Simulation summary

| crystal | space group | case | experiment | method | calculated E_gap [eV] |
|---|---|---|---|---|---|
| InGaB2N4 | Amm2 | under uniaxial strain of +3.6% in the [010] direction | - | LDA | 1.80 |
| ZrAu2CuZn2 | C2/m | - | - | HSE06 | 0.00 |
| TiPdNiAu | I-4m2 | - | - | revTPSS | 0.00 |
| MgHfSiO5 | Cc | external pressure of 12 GPa | - | DSH | 8.10 |
| Ti2PtNiGe2 | R3m | - | - | r2SCAN | 0.90 |
| TaGe2 | P4/nmm | - | TaGe2 (phase not stated): band gap 0 eV (metallic, no gap) | HSE06 | 0.00 |
| Be3Cd3SeTe5 | P3m1 | - | - | HSE12 | 1.82 |
| Na3TaS2Se2 | Fmm2 | - | - | LDA | 1.70 |